Simulation summary

Q: What does r2SCAN, for the best-conducting or the mean polarisation give for SrNiH3 (space group Pm-3m)?
A: The lowest plasmon energy (best-conducting or mean polarization) is 1.86 eV.